Calculated properties

[r2SCAN+SOC] BaRhCu2(11-20) surface (space group No. 166), 6.4 Å film: average DOS within approximately ±0.2 eV of the Fermi level = 0.648 states/eV per atom
[HSE06] Fe3Pt2Pd, (101)-oriented slab, about 10 Å thick ({301} on the underlying tetragonal axes), with Co for the outermost Pt: average DOS within approximately ±0.2 eV of the Fermi level = 0.362 states/eV per atom, electron spin polarization in an energy window around EF = -33.64 %, maximum site-projected spin moment = 3.466 μ_B
[r2SCAN+SOC] Mg3Ru2PtSn3(10-10) surface (space group No. 189), 6.5 Å film (remark: doubtful): average DOS within approximately ±0.2 eV of the Fermi level = 0.610 states/eV per atom
[HSE06] Co2Ni8Zn(100) surface (space group No. 12), 12.2 Å film: average DOS within approximately ±0.2 eV of the Fermi level = 0.214 states/eV per atom, electron spin polarization in an energy window around EF = 1.93 %, maximum site-projected spin moment = 2.356 μ_B
[EV93] HfNb4N5 (space group No. 87): average DOS within approximately ±0.2 eV of the Fermi level = 0.321 states/eV per atom
[PBEsol] MoRh4(110) surface (space group No. 87), 8.5 Å film: average DOS within approximately ±0.2 eV of the Fermi level = 1.265 states/eV per atom
[HSE06] Mo2CoNi2Si4 (space group P-3m1): average DOS within approximately ±0.2 eV of the Fermi level = 0.419 states/eV per atom
[LDA] PdIrTe3(110) surface (space group No. 36), 8.0 Å film: average DOS within approximately ±0.2 eV of the Fermi level = 0.587 states/eV per atom